First-principles data

Within r2SCAN+rVV10, the reaction AsCl3(g) → AsCl2* + Cl* (dissociative adsorption) at the two atoms of one dimer (bare Si and bare Si) on Si(001)-(2×1):H surface, apart from the reacting sites (cell cross-section 2.36 nm² parallel to the surface) is found to have an As-Si internuclear distance across the new bond in the optimized product structure of 2.42 angstrom and a Cl-Si internuclear distance across the new bond in the optimized product structure of 2.08 angstrom.